Computed values

stannite Cu2MnSnS4 (space group I-42m, #121), +1.5% biaxial strain parallel to (110), zero out-of-plane strain | PET-OMat-S (machine-learned potential) | strain-induced change in total energy 4.277 meV/atom | direction-averaged in-plane stress σ_ip (positive for tension) 2.150 GPa
MgLaPd2 (space group R-3m, #166) | MACE-MPA-0 (machine-learned potential) | bulk modulus K 69 GPa